Relaxed structures from a DFT study of these cases:
- MoO2Cl2 adsorbed on a full inhibitor layer of bis(dimethylamino)dimethylsilane (bound by SiMe2(NMe2)2 → SiC4H12N* + C2H6N*; 1.3 per nm²) on bare cubic TaN(100), distorted
- the reaction MoO2Cl2 → MoO2Cl* + Cl* at a full inhibitor layer of bis(dimethylamino)dimethylsilane (bound by SiMe2(NMe2)2 → SiC4H12N* + C2H6N*; 1.3 per nm²) on bare cubic TaN(100), distorted
- MoO2Cl2 adsorbed on a full inhibitor layer of bis(dimethylamino)dimethylsilane (bound by SiMe2(NMe2)2 → SiC4H12N* + C2H6N*; 1.3 per nm²), less one molecule per cell, on bare cubic TaN(100), distorted
- the reaction MoO2Cl2 → MoO2Cl* + Cl* at a full inhibitor layer of bis(dimethylamino)dimethylsilane (bound by SiMe2(NMe2)2 → SiC4H12N* + C2H6N*; 1.3 per nm²), less one molecule per cell, on bare cubic TaN(100), distorted

They can include metastable forms and reference structures, such as a clean host or a free molecule. Learned potentials proposed many of the starting structures, and made any amorphous part.

A slab (C12Cl2H36MoN52O2Si2Ta48), relaxed in r2SCAN+rVV10 with the first 32 atoms held:
155
Lattice="12.4087 0 0 0 12.4087 0 0 0 22.5" pbc="T T F"
N 0 0 6
N 3.102 0 6
N 6.204 0 6
N 9.306 0 6
Ta 1.551 1.551 6
Ta 4.653 1.551 6
Ta 7.755 1.551 6
Ta 10.858 1.551 6
N 0 3.102 6
N 3.102 3.102 6
N 6.204 3.102 6
N 9.306 3.102 6
Ta 1.551 4.653 6
Ta 4.653 4.653 6
Ta 7.755 4.653 6
Ta 10.858 4.653 6
N 0 6.204 6
N 3.102 6.204 6
N 6.204 6.204 6
N 9.306 6.204 6
Ta 1.551 7.755 6
Ta 4.653 7.755 6
Ta 7.755 7.755 6
Ta 10.858 7.755 6
N 0 9.306 6
N 3.102 9.306 6
N 6.204 9.306 6
N 9.306 9.306 6
Ta 1.551 10.858 6
Ta 4.653 10.858 6
Ta 7.755 10.858 6
Ta 10.858 10.858 6
N 4.604 11.065 8.044
Ta 2.921 0.058 8.114
Ta 9.202 0.057 8.144
N 10.9 1.38 8.148
N 7.706 1.684 8.095
N 1.539 1.774 8.098
Ta 9.447 3.028 8.1
Ta 6.025 3.116 8.13
N 1.521 4.446 8.08
N 7.791 4.511 8.128
N 4.609 4.821 8.148
N 10.827 4.794 8.098
Ta 2.913 6.169 8.138
Ta 9.168 6.263 8.105
N 4.617 7.606 8.119
N 1.595 7.907 8.137
N 7.724 7.953 8.128
Ta 3.264 9.312 8.107
Ta 9.448 9.316 8.113
N 1.591 10.698 8.081
N 10.882 11.011 8.126
Ta 0.173 0.009 8.229
N 4.629 1.42 8.156
Ta 3.288 3.108 8.168
Ta 0.144 6.212 8.221
Ta 6.267 6.193 8.244
N 10.876 7.613 8.156
N 7.783 10.767 8.189
Ta 12.242 3.063 8.334
Ta 12.332 9.305 8.266
Ta 6.093 9.394 8.253
Ta 6.272 0.02 8.37
Ta 1.475 1.53 10.191
Ta 10.961 4.588 10.2
Ta 1.539 4.7 10.166
Ta 7.666 4.772 10.199
Ta 4.791 7.634 10.204
Ta 7.68 7.66 10.223
Ta 1.392 7.9 10.244
Ta 10.949 10.745 10.225
Ta 4.62 10.756 10.198
N 3.194 3.107 10.304
N 9.306 3.197 10.286
N 9.343 6.197 10.302
N 3.055 6.261 10.341
N 9.276 9.32 10.322
Ta 1.465 10.817 10.312
N 3.082 12.398 10.314
N 9.366 12.393 10.326
Ta 7.775 1.552 10.375
N 6.193 3.131 10.369
Ta 4.796 4.771 10.367
Ta 10.961 7.835 10.436
N 3.096 9.24 10.369
N 12.351 0.007 10.485
Ta 4.835 1.368 10.544
N 0.009 6.206 10.501
N 6.258 9.21 10.524
Ta 7.579 11.011 10.499
Ta 11.002 1.702 10.59
N 0.178 3.185 10.649
N 6.335 6.287 11.247
N 12.386 9.408 11.274
N 5.708 11.658 11.477
O 7.867 1.828 12.334
O 4.826 1.42 12.466
H 10.483 5.321 12.511
N 10.713 7.463 12.531
Mo 6.543 0.541 12.59
N 11.068 1.904 12.591
H 8.567 7.483 12.553
H 3.454 6.757 12.698
N 1.637 10.94 12.681
H 1.969 0.612 12.793
N 4.628 4.997 12.844
H 3.389 9.741 12.829
H 0.252 0.138 12.888
H 9.88 0.192 12.87
H 12.347 3.559 12.882
H 2.533 5.271 12.936
Si 6.156 5.947 12.948
H 12.094 5.932 12.936
H 1.473 7.364 12.873
H 9.366 9.007 12.939
H 7.69 3.941 13.018
C 11.032 6.157 13.033
Si 0.392 9.616 12.959
Cl 7.978 10.947 13.019
H 3.648 11.488 12.995
C 9.467 7.936 13.061
C 3.455 5.801 13.214
C 2.98 10.662 13.242
C 1.259 12.276 13.188
C 10.33 0.992 13.45
C 11.737 2.861 13.45
H 3.728 3.228 13.574
H 5.481 3.198 13.601
C 7.513 4.857 13.597
C 1.258 8.111 13.646
H 5.223 8.182 13.56
H 8.448 5.417 13.652
C 4.618 3.829 13.756
H 10.739 10.797 13.78
H 9.523 1.505 13.984
H 11.003 3.426 14.043
C 5.922 7.466 14.001
H 10.752 6.048 14.091
H 9.344 7.689 14.126
H 6.868 7.995 14.129
H 11 0.556 14.203
H 12.389 2.344 14.172
H 2.192 8.327 14.163
C 11.549 10.201 14.198
H 3.43 5.975 14.295
H 0.581 7.619 14.346
H 2.937 10.579 14.334
H 1.345 12.317 14.28
H 7.277 4.513 14.609
H 11.101 9.33 14.677
H 4.609 4.172 14.798
Cl 6.51 0.961 14.977
H 5.554 7.205 14.998
H 12.03 10.803 14.974

A slab (C12Cl2H36MoN52O2Si2Ta48), relaxed in r2SCAN+rVV10 with the first 32 atoms held:
155
Lattice="12.4087 0 0 0 12.4087 0 0 0 22.5" pbc="T T F"
N 0 0 6
N 3.102 0 6
N 6.204 0 6
N 9.306 0 6
Ta 1.551 1.551 6
Ta 4.653 1.551 6
Ta 7.755 1.551 6
Ta 10.858 1.551 6
N 0 3.102 6
N 3.102 3.102 6
N 6.204 3.102 6
N 9.306 3.102 6
Ta 1.551 4.653 6
Ta 4.653 4.653 6
Ta 7.755 4.653 6
Ta 10.858 4.653 6
N 0 6.204 6
N 3.102 6.204 6
N 6.204 6.204 6
N 9.306 6.204 6
Ta 1.551 7.755 6
Ta 4.653 7.755 6
Ta 7.755 7.755 6
Ta 10.858 7.755 6
N 0 9.306 6
N 3.102 9.306 6
N 6.204 9.306 6
N 9.306 9.306 6
Ta 1.551 10.858 6
Ta 4.653 10.858 6
Ta 7.755 10.858 6
Ta 10.858 10.858 6
Ta 9.231 0.131 8.146
N 4.725 1.357 8.062
N 7.607 1.662 8.117
N 1.498 1.756 8.097
Ta 9.363 2.964 8.123
Ta 3.215 3.076 8.109
N 1.529 4.454 8.097
N 10.815 4.738 8.097
N 4.562 4.822 8.091
Ta 9.151 6.18 8.09
N 4.606 7.595 8.104
N 1.622 7.925 8.13
N 7.781 7.913 8.111
Ta 9.505 9.325 8.096
N 1.632 10.7 8.092
N 7.821 10.767 8.1
N 10.882 11.046 8.094
N 4.638 11.076 8.119
Ta 2.94 0.057 8.166
N 10.955 1.407 8.152
Ta 5.997 3.125 8.216
N 7.745 4.458 8.162
Ta 0.126 6.212 8.216
Ta 2.884 6.17 8.152
Ta 6.277 6.158 8.215
N 10.836 7.587 8.156
Ta 12.357 9.305 8.23
Ta 3.332 9.365 8.152
Ta 6.074 9.354 8.156
Ta 0.2 12.407 8.191
Ta 12.248 3.071 8.356
Ta 6.342 12.32 8.446
Ta 1.451 1.609 10.201
Ta 4.525 1.803 10.162
Ta 10.866 4.534 10.199
Ta 1.446 4.683 10.19
Ta 7.59 4.709 10.231
Ta 4.766 7.627 10.169
Ta 7.657 7.581 10.213
Ta 1.398 7.899 10.248
Ta 11.013 10.735 10.192
N 3.065 0.019 10.328
Ta 7.777 1.379 10.342
N 9.235 3.106 10.331
Ta 4.698 4.784 10.311
N 9.303 6.151 10.293
N 9.345 9.22 10.276
Ta 1.517 10.79 10.328
N 9.458 12.354 10.325
N 3.005 6.287 10.376
Ta 10.966 7.809 10.437
N 6.276 9.197 10.415
N 3.19 9.281 10.357
Ta 4.869 10.834 10.418
Ta 7.855 10.802 10.408
N 0.005 12.405 10.441
N 6.194 3.132 10.47
N 3.035 3.222 10.452
N 12.358 6.193 10.504
N 5.864 0.332 10.626
Ta 10.973 1.605 10.555
N 0.07 3.187 10.742
N 6.284 6.206 11.258
N 12.356 9.421 11.257
O 7.995 10.696 12.364
O 5.021 10.878 12.36
Mo 6.583 11.926 12.396
N 10.598 7.518 12.519
N 10.892 1.599 12.575
H 8.456 7.598 12.556
H 2.249 7.939 12.583
H 0.292 0.163 12.699
N 4.522 4.733 12.708
H 10.046 5.46 12.711
H 10.069 12.062 12.743
Cl 7.675 1.669 12.815
H 2.947 6.134 12.85
H 9.277 9.141 12.809
N 1.589 10.878 12.795
H 2.016 0.517 12.921
H 4 2.707 12.927
H 2.446 4.436 12.91
H 11.776 5.805 12.876
Si 5.86 5.947 12.928
Si 0.374 9.529 12.947
H 5.747 3.022 12.969
H 11.747 3.484 12.959
H 4.479 8.024 13.008
C 9.374 8.081 13.016
C 10.783 6.205 13.091
H 0.772 7.105 13.143
C 3.211 5.157 13.229
C 1.196 12.244 13.193
C 4.78 3.395 13.278
C 1.388 7.995 13.268
C 10.427 0.471 13.371
H 3.294 9.708 13.354
C 11.253 2.668 13.484
H 7.686 4.349 13.532
C 5.214 7.531 13.655
C 2.725 10.558 13.703
H 6.033 8.249 13.77
H 3.407 11.4 13.757
H 11.228 0.103 14.018
H 9.604 0.749 14.034
H 10.364 3.062 14
C 7.182 5.2 13.999
H 9.247 7.929 14.098
H 10.685 10.296 14.111
H 7.937 5.951 14.234
H 10.653 6.22 14.183
H 11.939 2.304 14.266
H 3.213 5.176 14.325
H 1.828 7.963 14.267
H 1.068 12.313 14.28
H 4.736 3.414 14.373
C 11.643 9.854 14.38
H 4.746 7.398 14.635
H 2.343 10.363 14.715
Cl 6.613 11.649 14.817
H 6.76 4.845 14.944
H 11.436 8.902 14.872
H 12.124 10.515 15.107

A slab (C12Cl2H36MoN52O2Si2Ta48), relaxed in r2SCAN+rVV10 with the first 32 atoms held:
155
Lattice="12.4087 0 0 0 12.4087 0 0 0 22.5" pbc="T T F"
N 0 0 6
N 3.102 0 6
N 6.204 0 6
N 9.306 0 6
Ta 1.551 1.551 6
Ta 4.653 1.551 6
Ta 7.755 1.551 6
Ta 10.858 1.551 6
N 0 3.102 6
N 3.102 3.102 6
N 6.204 3.102 6
N 9.306 3.102 6
Ta 1.551 4.653 6
Ta 4.653 4.653 6
Ta 7.755 4.653 6
Ta 10.858 4.653 6
N 0 6.204 6
N 3.102 6.204 6
N 6.204 6.204 6
N 9.306 6.204 6
Ta 1.551 7.755 6
Ta 4.653 7.755 6
Ta 7.755 7.755 6
Ta 10.858 7.755 6
N 0 9.306 6
N 3.102 9.306 6
N 6.204 9.306 6
N 9.306 9.306 6
Ta 1.551 10.858 6
Ta 4.653 10.858 6
Ta 7.755 10.858 6
Ta 10.858 10.858 6
Ta 2.882 0.007 8.116
Ta 9.253 0.163 8.128
N 10.954 1.423 8.139
N 7.613 1.627 8.077
N 1.554 1.737 8.108
Ta 9.353 2.944 8.112
N 1.534 4.431 8.081
N 7.777 4.565 8.115
N 10.819 4.721 8.101
N 4.622 4.848 8.097
Ta 9.24 6.321 8.123
N 4.612 7.601 8.132
N 1.608 7.894 8.131
N 7.662 7.897 8.124
Ta 9.392 9.19 8.106
Ta 3.322 9.332 8.139
Ta 6.02 9.358 8.14
N 1.59 10.666 8.093
N 7.786 10.819 8.09
N 10.833 10.933 8.102
N 4.617 1.412 8.173
Ta 3.299 3.126 8.152
Ta 6.006 3.126 8.167
Ta 0.175 6.183 8.231
Ta 2.914 6.164 8.162
N 10.952 7.618 8.164
N 4.596 11.047 8.179
Ta 0.172 12.38 8.185
Ta 6.231 6.219 8.305
Ta 12.373 9.284 8.289
Ta 12.287 3.054 8.366
Ta 6.232 12.389 8.444
N 2.952 0.002 10.225
Ta 1.426 1.588 10.204
Ta 10.935 4.565 10.208
Ta 1.494 4.663 10.188
Ta 7.647 4.743 10.227
Ta 10.976 10.728 10.209
N 3.156 3.088 10.312
N 9.276 3.175 10.286
Ta 4.765 4.731 10.343
N 9.329 6.182 10.31
Ta 7.656 7.625 10.26
Ta 1.398 7.892 10.271
N 9.315 9.244 10.308
N 3.139 9.322 10.288
N 6.232 9.298 10.35
Ta 1.464 10.794 10.326
N 9.429 12.387 10.283
N 12.353 0.007 10.43
Ta 4.756 1.407 10.407
Ta 7.727 1.476 10.407
N 6.196 3.086 10.387
N 3.046 6.245 10.383
Ta 4.769 7.647 10.391
Ta 7.753 10.909 10.432
Ta 4.783 10.966 10.418
N 12.397 6.198 10.507
Ta 10.959 7.841 10.456
Ta 10.957 1.67 10.585
N 0.114 3.195 10.75
N 6.325 6.201 11.296
N 12.368 9.399 11.278
N 4.861 12.381 11.877
O 7.739 1.561 12.342
H 8.244 3.847 12.294
O 7.855 10.864 12.365
Mo 6.665 12.383 12.376
H 10.417 5.378 12.518
H 8.463 7.472 12.537
N 10.615 7.519 12.537
N 10.894 1.763 12.591
N 4.758 4.506 12.683
H 2.003 7.651 12.727
N 1.518 10.984 12.731
H 12.402 0.066 12.792
H 1.658 0.677 12.772
H 5.835 2.678 12.843
Cl 4.69 8.167 12.765
H 9.782 12.375 12.814
H 4.053 2.529 12.93
H 2.67 4.409 12.948
Si 6.25 5.526 12.922
H 9.191 9.046 12.891
H 12.057 3.486 12.965
H 12.006 5.998 12.959
H 3.343 6.06 12.996
C 9.346 7.979 13.036
Si 0.372 9.579 12.968
C 7.773 4.441 13.092
C 10.942 6.217 13.051
H 3.339 9.962 13.14
C 4.921 3.132 13.216
C 0.994 12.292 13.158
C 3.51 5.03 13.286
C 10.186 0.783 13.413
H 3.389 11.705 13.395
C 11.446 2.757 13.493
H 8.544 5.101 13.495
C 1.369 8.099 13.508
C 2.776 10.814 13.499
H 7.571 3.674 13.846
H 9.348 1.243 13.941
H 0.691 7.329 13.871
H 10.647 10.516 13.899
H 10.64 3.282 14.027
H 10.653 6.109 14.107
H 9.215 7.746 14.102
H 10.867 0.371 14.168
H 12.071 2.278 14.262
H 4.968 3.14 14.311
H 2.069 8.346 14.308
C 11.541 10.019 14.28
H 1.013 12.377 14.25
H 3.557 4.965 14.379
C 6.24 6.348 14.597
H 6.842 7.258 14.583
H 2.549 10.671 14.564
Cl 6.621 0.064 14.793
H 11.217 9.106 14.78
H 5.249 6.631 14.943
H 11.988 10.678 15.03
H 6.689 5.654 15.315

A slab (C6Cl2H18MoN50O2SiTa48), relaxed in r2SCAN+rVV10 with the first 32 atoms held:
128
Lattice="12.4087 0 0 0 12.4087 0 0 0 22.5" pbc="T T F"
N 0 0 6
N 3.102 0 6
N 6.204 0 6
N 9.306 0 6
Ta 1.551 1.551 6
Ta 4.653 1.551 6
Ta 7.755 1.551 6
Ta 10.858 1.551 6
N 0 3.102 6
N 3.102 3.102 6
N 6.204 3.102 6
N 9.306 3.102 6
Ta 1.551 4.653 6
Ta 4.653 4.653 6
Ta 7.755 4.653 6
Ta 10.858 4.653 6
N 0 6.204 6
N 3.102 6.204 6
N 6.204 6.204 6
N 9.306 6.204 6
Ta 1.551 7.755 6
Ta 4.653 7.755 6
Ta 7.755 7.755 6
Ta 10.858 7.755 6
N 0 9.306 6
N 3.102 9.306 6
N 6.204 9.306 6
N 9.306 9.306 6
Ta 1.551 10.858 6
Ta 4.653 10.858 6
Ta 7.755 10.858 6
Ta 10.858 10.858 6
Ta 9.202 0.04 8.14
N 4.609 1.388 8.081
N 7.782 1.725 8.106
N 1.546 1.777 8.085
Ta 3.293 3.125 8.11
Ta 9.482 3.1 8.1
N 1.567 4.489 8.107
N 10.856 4.845 8.116
Ta 3.033 6.163 8.133
Ta 6.416 6.217 8.067
N 4.7 7.617 8.147
N 10.856 7.589 8.135
N 1.659 7.904 8.1
Ta 3.331 9.334 8.138
Ta 9.484 9.318 8.105
N 1.615 10.692 8.066
N 7.82 10.719 8.136
N 10.883 11.026 8.15
N 4.595 11.086 8.084
Ta 0.166 0.014 8.21
Ta 2.892 0.041 8.173
Ta 6.304 0.004 8.215
N 10.887 1.407 8.161
Ta 6.056 3.104 8.161
N 7.772 4.477 8.154
N 4.715 4.803 8.204
Ta 0.154 6.225 8.218
Ta 9.113 6.213 8.191
N 7.776 7.958 8.161
Ta 6.07 9.349 8.165
Ta 12.367 9.315 8.206
Ta 12.258 3.097 8.297
Ta 7.654 1.446 10.2
Ta 1.494 1.537 10.188
Ta 4.804 1.464 10.195
Ta 10.96 4.609 10.21
Ta 1.444 4.707 10.199
N 6.08 6.219 10.226
Ta 1.419 7.795 10.202
Ta 10.981 7.835 10.232
Ta 11.012 10.758 10.226
Ta 4.811 10.967 10.2
Ta 7.658 10.988 10.228
N 9.285 3.113 10.278
N 9.334 9.335 10.329
Ta 1.507 10.774 10.297
N 3.143 3.099 10.358
N 6.241 3.126 10.42
Ta 7.773 4.767 10.419
N 3.064 6.25 10.35
N 9.465 6.239 10.374
Ta 7.781 7.697 10.431
N 3.137 9.324 10.387
N 6.263 9.314 10.411
N 3.103 12.403 10.392
N 9.326 12.407 10.359
N 12.386 0.006 10.479
Ta 10.944 1.68 10.549
Ta 4.58 7.836 10.512
Ta 4.625 4.558 10.554
N 12.383 6.215 10.646
N 0.118 3.148 10.681
N 6.208 0.008 10.952
N 12.335 9.254 11.247
O 4.883 4.851 12.345
Mo 6.444 6.245 12.254
O 4.865 7.625 12.323
N 10.82 1.777 12.562
H 9.181 0.443 12.686
N 1.625 10.829 12.679
H 1.857 0.507 12.902
Cl 8.097 4.555 12.874
H 2.184 7.619 12.921
Cl 8.074 7.945 12.892
Si 0.438 9.469 12.89
H 3.372 9.611 12.879
H 3.651 11.369 12.907
H 0.169 12.375 12.916
H 0.025 3.062 13.003
C 2.978 10.563 13.224
C 1.176 12.123 13.242
C 9.737 1.145 13.306
C 11.559 2.626 13.481
C 1.322 7.951 13.515
H 0.61 7.122 13.557
H 9.039 1.897 13.701
H 10.885 10.789 13.658
H 10.925 3.441 13.863
C 11.473 9.952 14.044
H 10.132 0.592 14.171
H 10.79 9.104 14.154
H 2.958 10.563 14.32
H 1.217 12.103 14.337
H 11.891 2.05 14.358
H 1.708 8.112 14.527
H 11.835 10.224 15.039

A slab (C6Cl2H18MoN50O2SiTa48), relaxed in r2SCAN+rVV10 with the first 32 atoms held:
128
Lattice="12.4087 0 0 0 12.4087 0 0 0 22.5" pbc="T T F"
N 0 0 6
N 3.102 0 6
N 6.204 0 6
N 9.306 0 6
Ta 1.551 1.551 6
Ta 4.653 1.551 6
Ta 7.755 1.551 6
Ta 10.858 1.551 6
N 0 3.102 6
N 3.102 3.102 6
N 6.204 3.102 6
N 9.306 3.102 6
Ta 1.551 4.653 6
Ta 4.653 4.653 6
Ta 7.755 4.653 6
Ta 10.858 4.653 6
N 0 6.204 6
N 3.102 6.204 6
N 6.204 6.204 6
N 9.306 6.204 6
Ta 1.551 7.755 6
Ta 4.653 7.755 6
Ta 7.755 7.755 6
Ta 10.858 7.755 6
N 0 9.306 6
N 3.102 9.306 6
N 6.204 9.306 6
N 9.306 9.306 6
Ta 1.551 10.858 6
Ta 4.653 10.858 6
Ta 7.755 10.858 6
Ta 10.858 10.858 6
Ta 9.178 0.034 8.121
N 4.613 1.418 8.081
N 7.761 1.735 8.101
N 1.535 1.777 8.094
Ta 9.468 3.107 8.108
Ta 3.3 3.152 8.119
N 1.559 4.47 8.111
N 10.837 4.849 8.128
Ta 2.979 6.173 8.13
Ta 6.351 6.161 8.088
N 4.674 7.606 8.136
N 10.92 7.581 8.123
N 1.633 7.908 8.095
N 7.633 7.934 8.057
Ta 6.004 9.365 8.141
N 1.6 10.696 8.068
N 7.803 10.693 8.144
N 10.828 10.956 8.127
N 4.554 11.108 8.091
Ta 0.139 0.006 8.189
Ta 2.872 0.044 8.161
Ta 6.289 0.006 8.201
N 10.861 1.404 8.159
Ta 6.068 3.149 8.165
N 7.804 4.515 8.203
N 4.667 4.825 8.24
Ta 0.163 6.214 8.216
Ta 9.137 6.265 8.174
Ta 9.387 9.217 8.2
Ta 3.31 9.336 8.155
Ta 12.362 9.3 8.22
Ta 12.246 3.091 8.314
Ta 7.656 1.41 10.197
Ta 1.46 1.538 10.188
Ta 4.776 1.459 10.193
Ta 10.941 4.587 10.217
Ta 1.446 4.659 10.202
Ta 1.404 7.788 10.21
Ta 7.956 7.815 10.234
Ta 10.948 7.828 10.236
Ta 10.964 10.736 10.233
Ta 4.792 10.994 10.2
Ta 7.623 10.984 10.229
N 3.117 3.078 10.306
N 9.262 3.097 10.293
N 3.042 6.239 10.332
N 6.26 6.364 10.276
Ta 1.483 10.762 10.295
N 9.317 12.401 10.348
N 3.062 -0.001 10.38
N 6.205 3.048 10.437
N 9.361 6.162 10.373
N 3.126 9.315 10.394
N 6.227 9.318 10.37
Ta 7.627 4.654 10.481
Ta 4.582 7.817 10.471
N 9.32 9.41 10.473
N 12.361 12.394 10.454
Ta 10.929 1.665 10.557
Ta 4.733 4.676 10.566
N 12.363 6.203 10.627
N 0.1 3.135 10.706
N 6.199 0.016 10.956
N 12.316 9.246 11.25
Mo 6.01 5.966 12.314
O 4.766 7.567 12.324
O 4.614 4.632 12.486
N 10.811 1.724 12.571
H 9.321 0.229 12.709
N 1.603 10.812 12.68
H 2.227 7.602 12.826
Cl 7.851 7.743 12.752
H 1.792 0.494 12.915
Cl 7.745 4.316 12.924
Si 0.444 9.428 12.887
H 3.373 9.629 12.875
H 3.619 11.392 12.912
H 0.116 12.33 12.915
H 12.321 3.129 13.014
C 2.962 10.572 13.224
C 1.125 12.094 13.246
C 9.778 1.012 13.312
C 1.372 7.908 13.445
C 11.477 2.633 13.49
H 0.674 7.067 13.492
H 8.988 1.698 13.652
H 10.906 10.7 13.766
H 10.781 3.401 13.861
C 11.503 9.845 14.092
H 10.203 0.547 14.215
H 10.824 8.991 14.169
H 2.941 10.567 14.32
H 1.159 12.069 14.341
H 11.846 2.089 14.372
H 1.786 8.053 14.448
H 11.886 10.061 15.094

A slab (C6Cl2H18MoN50O2SiTa48), relaxed in r2SCAN+rVV10 with the first 32 atoms held:
128
Lattice="12.4087 0 0 0 12.4087 0 0 0 22.5" pbc="T T F"
N 0 0 6
N 3.102 0 6
N 6.204 0 6
N 9.306 0 6
Ta 1.551 1.551 6
Ta 4.653 1.551 6
Ta 7.755 1.551 6
Ta 10.858 1.551 6
N 0 3.102 6
N 3.102 3.102 6
N 6.204 3.102 6
N 9.306 3.102 6
Ta 1.551 4.653 6
Ta 4.653 4.653 6
Ta 7.755 4.653 6
Ta 10.858 4.653 6
N 0 6.204 6
N 3.102 6.204 6
N 6.204 6.204 6
N 9.306 6.204 6
Ta 1.551 7.755 6
Ta 4.653 7.755 6
Ta 7.755 7.755 6
Ta 10.858 7.755 6
N 0 9.306 6
N 3.102 9.306 6
N 6.204 9.306 6
N 9.306 9.306 6
Ta 1.551 10.858 6
Ta 4.653 10.858 6
Ta 7.755 10.858 6
Ta 10.858 10.858 6
Ta 9.207 0.043 8.142
N 4.614 1.387 8.081
N 7.785 1.726 8.106
N 1.55 1.777 8.085
Ta 3.298 3.125 8.111
Ta 9.485 3.102 8.099
N 1.574 4.49 8.105
N 10.862 4.845 8.117
Ta 3.038 6.166 8.133
Ta 6.421 6.219 8.065
N 4.706 7.62 8.146
N 10.862 7.589 8.135
N 1.663 7.905 8.101
Ta 3.334 9.336 8.139
Ta 9.491 9.318 8.106
N 1.618 10.694 8.066
N 7.828 10.72 8.136
N 4.598 11.087 8.084
Ta 0.17 0.015 8.21
Ta 2.896 0.041 8.172
Ta 6.309 0.003 8.214
N 10.891 1.41 8.162
Ta 6.059 3.103 8.16
N 7.774 4.479 8.154
N 4.72 4.804 8.203
Ta 0.16 6.226 8.218
Ta 9.119 6.213 8.194
N 7.782 7.959 8.163
Ta 12.372 9.316 8.206
Ta 6.078 9.353 8.165
N 10.887 11.027 8.15
Ta 12.263 3.098 8.299
Ta 7.661 1.446 10.201
Ta 1.503 1.539 10.188
Ta 4.809 1.466 10.194
Ta 10.969 4.611 10.211
Ta 1.456 4.712 10.197
N 6.095 6.218 10.225
Ta 1.428 7.798 10.203
Ta 10.988 7.838 10.233
Ta 11.02 10.761 10.228
Ta 4.816 10.964 10.199
Ta 7.667 10.988 10.227
N 9.296 3.112 10.28
N 3.074 6.251 10.35
N 9.341 9.337 10.329
Ta 1.517 10.773 10.298
N 9.334 0 10.36
N 3.152 3.102 10.359
N 6.25 3.125 10.418
Ta 7.787 4.768 10.419
N 9.477 6.241 10.378
Ta 7.792 7.696 10.434
N 3.148 9.323 10.389
N 6.272 9.314 10.411
N 3.11 12.404 10.392
N 12.398 0.006 10.477
Ta 10.955 1.68 10.547
Ta 4.592 7.834 10.512
Ta 4.642 4.557 10.553
N 12.393 6.217 10.645
N 0.129 3.151 10.68
N 6.215 0.008 10.946
N 12.34 9.255 11.248
O 4.892 4.851 12.345
Mo 6.453 6.243 12.256
O 4.875 7.624 12.322
N 10.842 1.759 12.563
H 9.286 0.334 12.707
N 1.635 10.824 12.679
H 1.856 0.503 12.909
Cl 8.107 4.549 12.873
H 2.216 7.615 12.895
Cl 8.085 7.944 12.892
Si 0.455 9.457 12.889
H 3.389 9.616 12.877
H 3.659 11.375 12.91
H 0.17 12.364 12.92
H 0.007 3.093 12.997
C 2.99 10.565 13.224
C 1.178 12.115 13.246
C 9.777 1.099 13.307
C 11.554 2.636 13.478
H 0.646 7.104 13.533
C 1.353 7.938 13.493
H 9.019 1.822 13.642
H 10.914 10.769 13.702
H 10.897 3.437 13.853
C 11.502 9.921 14.063
H 10.179 0.618 14.211
H 10.817 9.073 14.159
H 2.969 10.561 14.32
H 1.219 12.09 14.341
H 11.901 2.075 14.358
H 1.742 8.095 14.504
H 11.873 10.168 15.061
